Simulation summary

| Formula | Symmetry | Case | Functional | Remark | Result |
|---|---|---|---|---|---|
| CuAu-I ordered In0.5Ga0.5As | No. 115 | Ag atom occupying a Ga lattice site (Ag_Ga), net magnetization 1 μB (q = -1), 0 μB (q = -2) | DD-r2SCAN | - | ΔQ (-1/-2) 2.17 amu^½ Å; maximum ionic displacement between the -1 and -2 charge states 0.07 Å |
| clean Mo(110) | - | band of the C-H stretch of CH3 bonded to three Mo (one mode per cell) at the reacting site after the step AlMe2(OiPr) → AlMe(OiPr)* + Me*, cell covering 1.1 square nanometres | rev-vdW-DF2 | not checked against measurements; the product may have lower forms | infrared intensity per cell for polarization perpendicular to the surface 0.3 km/mol |
| aqueous In–P oxidation reaction between H2O2 and the In(OH)2(H2O)–PH2 molecular cluster model of InP | - | without extra explicit H₂O, c(etchant) = 1 mol/L, stepwise oxidation route | ωB97M-V/SMD//B3LYP-D4 | this method missed its lab check; probably too high, as this functional overestimates saddles with a long O-O bond; includes the metal's uptake of water; the metal may hold too few waters | electronic energy of the third transition state relative to the separated reactants (P-O forms, In-P breaks, O-O breaks and H transfer) 89.2 kJ/mol |
| amorphous indium zinc oxide with an atomic In:Zn ratio of 1:3 | - | O atom (bonded to 4 Zn; 3.39 Å from the defect) at an O vacancy (charge +2; the missing O was bonded to 1 In and 3 Zn; nearest metals Zn at 2.2 Å, Zn at 2.2 Å, In at 2.6 Å, Zn at 2.6 Å and Zn at 3.5 Å) | r²SCAN | such values missed their lab check; a learned potential made the glass | C_Q (e²qQ/h) of ¹⁷O 3.60 MHz; quadrupole asymmetry parameter η 0.54 |
| α-cristobalite SiO2(101) surface with a single-silanol density of 4.9 nm⁻² | - | reaction O-Sb(NMe2)2* + H → O-Sb(NMe2)(NMeCH2)* + H2 (hydrogen abstraction by a radical; following O-H* + Sb(NMe2)3 → O-Sb(NMe2)2* + HNMe2; the grafted Sb is bonded to one O of the surface), cell cross-section 1.63 nm² parallel to the surface | r2SCAN+rVV10 | - | Bader charge of the reacting C atom at the transition state 0.36 e |
| reaction ZrCpCl3* + Al(CH3)3* → Al(CH3)3Cl* + ZrCpCl2* on Al-terminated D023-ZrAl3(110) | - | - | harmonic transition-state theory on r2SCAN+rVV10//rev-vdW-DF2 | the same calculation in rev-vdW-DF2 missed its lab check on barriers; only an estimate, as no saddle converged | log10(k_f/s⁻¹) at 200 °C, per site at unit coverages 4.6; log10(k_f/s⁻¹) at 300 °C, per site at unit coverages 6.0; log10(k_f/s⁻¹) at 400 °C, per site at unit coverages 7.0; log10 of the backward rate constant in site⁻¹ s⁻¹ at 300 °C and unit coverages 7.3 |
| orthorhombic hafnium(IV) oxide | No. 29 | Mg–Ti defect pair (Mg_Hf–Ti_Hf), charge -1, spin 1/2, about C1 symmetry, nucleus: O with 2 Hf at 2.00 to 2.08 Å and 1 Mg at 2.14 Å, 2.66 Å from the atom with the most spin | PBEsol on HSE06 geometries | this charge is never the stable one; the electron may be partly the host's own | isotropic ¹⁷O hyperfine constant A_iso -6.24 MHz; anisotropic part b of the ¹⁷O hyperfine interaction (A∥ = a_iso + 2b) -15.5 MHz; ¹⁷O quadrupole coupling constant -0.30 MHz; net spin within the atom's Voronoi cell 0.100 electrons |
| reaction Rh(Cp)* → Rh(cyclo[CCHCHCHCH])* + H* on Al/Rh-terminated RhAl(110) precovered with 2.0 Al(CH3) per nm² | - | 1.01 nm² of surface per periodic cell | r2SCAN+rVV10//rev-vdW-DF2 | this method puts whole depositions too far uphill; an adsorbed state may be short-lived | ΔE_r (each adsorbed species calculated separately) 0.48 eV |
| Si0.5Ge0.5(100)-(2×1), with one Cl on each dimer atom | - | etch step (*Si)2(*SiCl)GeCl + HCl(g) → (*Si)(*SiCl)GeCl2 + *SiH (HCl breaking the Ge-Si back bond), at the Ge that starts bonded to Cl at 2.16, Si at 2.40, Si at 2.41 and Si at 2.46 Å, whose 2.41 Å bond breaks, 1.22 nm² cell | rev-vdW-DF2//r2SCAN+rVV10 | r2SCAN+rVV10 missed its lab check on barriers; a lower path may exist; one random arrangement of the alloy | E_act (adsorbed reactants → TS) 1.73 eV; ΔE‡ measured from the separated reactants 1.58 eV; reverse barrier height 1.34 eV; overall forward barrier (maximum energy rise between any two states in reaction order) 1.73 eV |
| substitutional F on the N site near the interface of Al2O3 on GaN(0001) | - | d = 0.4 Å into GaN, interface 1: Ga-polar GaN(0001)/Al2O3 | HSE | one site in one model; one charge is only metastable; includes a wider rearrangement of the stack; this method missed its lab check | ε(0/-1) − E_VBM, GaN 3.70 eV; ε(0/-2) − E_VBM, GaN 3.35 eV |
| a shorted capacitor of wurtzite AlN (0001) between WSi2(110) electrodes | - | 8 cation planes thick, tetragonal WSi2 strained to fit the film, abrupt single-domain model, polarized from bottom to top, with one N moved from the film's outermost layer into the electrode at the top interface, one per 75 Å², neutral cell | PBEsol with a finer k-mesh on r2SCAN+rVV10 geometries | not checked against measurements; an electrode reconstructed | energy cost of moving the N atom from the film into the electrode 3.97 eV |
| hexagonal molybdenum monocarbide | No. 187 | Ir atom occupying a Mo lattice site (Ir_Mo) | RPBE on r2SCAN geometries | not checked against measurements | solution energy of Ir relative to bulk Ir and bulk Mo 1.50 eV |
| orthorhombic dinickel silicide | No. 62 | P on Si's site near Si on Ni's site, replacing one 4c Ni atom whose nearest neighbor is Si at 2.32 Å | GGA-PBEsol | not checked against measurements | formation energy relative to the P_Ni substitution, at the 4c Ni site with nearest neighbour Si at 2.32 Å -0.34 eV |
| As dangling bond (backed by one As, one Ga and one In) with added Cl near the interface of Al2O3 on As-terminated In0.5Ga0.5As(001) | - | depth 1.3 Å in In0.5Ga0.5As from interface 2, between its lower As-terminated (001) face and Al2O3 | HISS | one site in one model; the site was built around H, so may be tight; a lower structure may be missing; the passivant also bonds to other atoms; a nearby site is lower; a lower state of another sort isn't counted; not checked against measurements | binding energy E_b referenced to an isolated Cl atom, positive for a bound state, with the defect charge unchanged at 0 2.55 eV; binding energy with respect to free atomic chlorine for a mid-gap Fermi level in In0.5Ga0.5As (positive means favourable) 2.34 eV |
| clean Al(111) | - | band of the Hf-N stretch of N bonded to two C and Hf (mixed with the rock of CH3 bonded to N; 2 modes per cell) at the reacting site after the step Hf(NMe2)4 → Hf(NMe2)3* + NMe2*, cell covering 1.1 square nanometres | rev-vdW-DF2 | such values missed their lab check in r2SCAN+rVV10; the product may have lower forms | harmonic vibrational frequency (intensity-weighted average) 518 cm^-1 |
| SiF/Rh(100) | - | 1.16 nm² of surface per periodic cell | rev-vdW-DF2 | - | work function at a coverage of 10.3 per nm² 6.67 eV; layer-averaged Bader charge of the adsorbates at a surface density of 10.3 nm⁻² 0.86 e; work function at a coverage of 11.2 per nm² 6.63 eV; layer-averaged Bader charge of the adsorbates at a surface density of 11.2 nm⁻² 0.88 e; work function at a coverage of 12.0 per nm² 6.56 eV; layer-averaged Bader charge of the adsorbates at a surface density of 12.0 nm⁻² 0.90 e |